DFT results

HSE06-D3(BJ)//r2SCAN+rVV10 gives the etch step (*O)2SiF2 + HF(g) + H2O(g) → (*O)SiF3 + *OH + H2O(g) (HF breaking the Si-O back bond, with H2O as the proton's relay; once the site has reacted with 1 HF) on F-covered α-cristobalite SiO2(101), 4.9 F per nm² (simulation cell with a 1.63 nm² cross-section parallel to the surface) (remark: not checked against measurements; a better way to the gas may need less) an energy to desorb the gaseous product of 0.45 eV.
detailed balance with unit sticking on rev-vdW-DF2 predicts that Mo(PhEt)2 adsorbed on Mo(111) (PhEt: ethylbenzene) (remark: this method missed its lab check on binding energies; some starts fell apart, so it may be short-lived) has a log10 of the desorption rate constant in s⁻¹ at 200 °C of -5.5, a log10 of the desorption rate constant in s⁻¹ at 300 °C of -1.4 and a log10 of the desorption rate constant in s⁻¹ at 400 °C of 1.4.
r2SCAN+rVV10 gives Au single atom on divacancy-defective freestanding h-BN monolayer (adatom binding site, substrate supercell of 70 atoms) a highest occupied level relative to vacuum on the atom side of -5.71 eV and a bottom empty electronic level, measured from the vacuum level on the side where the atom sits of -5.22 eV.
DFT (r2SCAN) gives the carbon–hydrogen complex (C_O–H_i) in monoclinic gallium oxide (charge -1, at a 3-fold site of O, Cs symmetry, local vibrational mode: the 2nd highest of 4, a bend or wag of H across its bond to C) a harmonic vibrational wavenumber of 941 cm-1 and a harmonic frequency with ¹³C substituted for ¹²C at the defect C atom of 928 cm-1.
ωB97M-V//ωB97X-D3(BJ) gives the gas-phase reaction WCl5 + HOSiH2OSiH2OH → W(OSiH2OSiH2OH)Cl4 + HCl (second reactant: a molecular model of a pair of neighbouring silanols; surface modeled: silica) a κ_Eckart (highest TS, 100 °C) of 1, a κ_Eckart (highest TS, 200 °C) of 1, a κ_Eckart (highest TS, 300 °C) of 1 and a κ_Eckart (highest TS, 400 °C) of 1.
DFT (r2SCAN) gives InAs (F-43m) with Zn on 6.25% of the In sites (1.1×10²¹ cm⁻³) (periodic array of neutral dopants, at the undoped r2SCAN+rVV10 lattice, no spin-orbit coupling) (remark: the same calculation in HSE06 missed its lab check) an upward shift of the absorption onset energy of 0.556 eV, a hole effective mass from the plasma frequency of 0.502 mₑ and an unscreened plasma frequency of 1.75 eV.
ωB97M-V//r2SCAN+rVV10 predicts that the reaction O-H* + ZnEt2 → O-ZnEt* + C2H6 (first ligand exchange) on hydroxylated wz-ZnO(0001) with 5.6 bridging OH per nm² (cell cross-section 1.08 nm² parallel to the surface) (remark: not checked against measurements; other bonds change too; the polar slab has an unscreened field) has a reaction energy after desorption of the gaseous product, relative to the separated reactants of -1.36 eV and a desorption energy of the volatile product of 0.44 eV.
optB88-vdW//r2SCAN+rVV10 gives (tert-butyl)(dimethylamino)dimethylsilane adsorbed on bare Cu(111) surface (cell footprint 0.88 nm²) (remark: not checked against measurements) a molecular adsorption energy (negative if bound) of -0.87 eV.
ωB97M-V//ωB97X-D3(BJ) predicts that the reaction AcOH(g) + e⁻ → CH3CO⁺(g) + OH⁻(g) + e⁻ (parent molecule: acetic acid) (remark: not checked against measurements) has a 0 K thermochemical threshold energy of 9.86 eV.
LAK on r2SCAN geometries gives an O atom (bonded to 3 In and 1 Ga; 3.07 Å from the defect) at interstitial H (charge -1; as H on metal; nearest metals In at 1.8 Å, Ga at 2.2 Å, Ga at 2.7 Å, Zn at 3.1 Å and In at 3.1 Å) in amorphous oxide with a metal composition of In:Ga:Zn = 1:2:1 (remark: such values missed their lab check; a learned potential made the glass; usually not the lowest form at this charge) a ¹⁷O quadrupole coupling C_Q (eQV_zz/h) of -1.41 MHz.
CCSD(T)//ωB97X-D3(BJ) predicts that electron-impact cracking of AsH2(SH) gas to AsH(SH)⁺ + H + 2e⁻ (remark: not checked against measurements) has a 0 K thermochemical threshold energy of 10.90 eV.
rev-vdW-DF2 on r2SCAN+rVV10 geometries predicts that one Re atom on suspended single-layer 1H-MoS2 with one O substituting for S on the upper side (remark: not checked against measurements) has a through-sheet diffusion barrier from the deepest site of 3.08 eV.